{"compound": "oxygen interstitial (O_i) in amorphous Ga-Zn oxide with Ga:Zn = 1:5", "system": "site where the 0 charge state forms a peroxide anion, each O coordinated to two Zn, at 1.94 and 2.00 Å for one O and 1.96 and 1.97 Å for the other", "method": "r2SCAN meta-GGA", "remark": "a learned potential made the glass; not checked against measurements, and a related check on crystals missed; a single hole may be bound too weakly; one site in one model", "charge-state transition level (0/−) under the CBM [eV]": 0.89, "charge-state transition level (−/2−) under the CBM [eV]": 0.93, "charge-state transition level (0/−) referenced to the VBM [eV]": 0.50, "charge-state transition level (−/2−) referenced to the VBM [eV]": 0.46}
{"compound": "Cl_O defect in a-In-Ga-Zn-O with a cation ratio of In:Ga:Zn = 2:1:1", "system": "where the host O had one 1.94 Å bond to Zn and three bonds to In of 2.12, 2.14 and 2.19 Å", "method": "DD-PBE0", "remark": "a learned potential made the glass; not checked against measurements; one site in one model; includes a lasting rearrangement of the glass", "charge-state transition level (+/−) under the CBM [eV]": -0.16}
{"compound": "N_O defect in a-In-Ga-Zn-O with a cation ratio of In:Ga:Zn = 2:2:1", "system": "avg. over sites", "method": "HSE06 hybrid DFT", "remark": "a learned potential made the glass; not checked against measurements, and a related check on crystals missed; a single hole may be bound too weakly", "charge-state transition level (+/0) under the CBM [eV]": 0.95, "charge-state transition level (0/−) under the CBM [eV]": 0.77, "charge-state transition level (+/0) referenced to the VBM [eV]": 1.56, "charge-state transition level (0/−) referenced to the VBM [eV]": 1.73}
{"compound": "nitrogen incorporated in place of oxygen in an amorphous In-Zn-O network (In-to-Zn ratio of 1 to 1)", "system": "where the host O had one 1.93 Å bond to Zn and three bonds to In of 2.11, 2.13 and 2.62 Å", "method": "r2SCAN meta-GGA", "remark": "a learned potential made the glass; not checked against measurements, and a related check on crystals missed; the RPA puts such levels lower in energy; one site in one model", "charge-state transition level (+/−) under the CBM [eV]": 0.44}